First-principles data

Fe3Co2Al3 in R3m | GGA-PBEsol | lattice constant a 3.973 Å | lattice constant c 19.54 Å | density 6.834 g/cm³ | mean distance to the nearest neighbour 2.410 Å | shortest distance from Al to its first shell of neighbours 2.401 Å | longest distance from Al to its first shell of neighbours 2.819 Å
YTaN2 in P6_3/mmc | r²SCAN | lattice constant a 3.175 Å | lattice constant c 11.07 Å | density 10.23 g/cm³ | mean distance to the nearest neighbour 2.272 Å
Ag5Al2 in I4/mmm | r²SCAN (remark: doubtful: the k-mesh, or the interpolation on it, may be too coarse) | lattice constant a 3.156 Å | lattice constant c 23.22 Å
Zr4TiCrN6 in C2/m | r²SCAN | lattice constant a 12.48 Å | lattice constant b 3.128 Å | lattice constant c 7.437 Å | density 6.576 g/cm³ | mean distance to the nearest neighbour 2.014 Å | β of the conventional cell 107.3 °
GeSe in P6_3/mmc | r²SCAN | lattice constant a 3.849 Å | lattice constant c 7.051 Å | density 5.567 g/cm³ | mean distance to the nearest neighbour 2.836 Å | shortest distance from Se to its first shell of neighbours 2.836 Å | longest distance from Se to its first shell of neighbours 2.836 Å; vs experiment: GeSe (Pnma): density 5.6 g/cm³
In5N2Sb3 in Imm2, at 1 GPa | r²SCAN | lattice constant a 3.396 Å | lattice constant b 24.46 Å | lattice constant c 5.589 Å | density 6.920 g/cm³ | mean distance to the nearest neighbour 2.475 Å | shortest distance from In to its first shell of neighbours 2.122 Å
Y3NiZn2Al3 in P-62m | r²SCAN | lattice constant a 6.989 Å | lattice constant c 4.144 Å | density 5.088 g/cm³ | mean distance to the nearest neighbour 2.717 Å | shortest distance from Zn to its first shell of neighbours 2.776 Å | longest distance from Zn to its first shell of neighbours 2.970 Å
Ba2HfZrF12 in C222, biaxially strained by +1.5% in the (100) plane | HSE | lattice constant a 7.579 Å | lattice constant b 11.54 Å | lattice constant c 5.619 Å | density 5.219 g/cm³ | mean distance to the nearest neighbour 2.157 Å | shortest distance from Zr to its first shell of neighbours 2.044 Å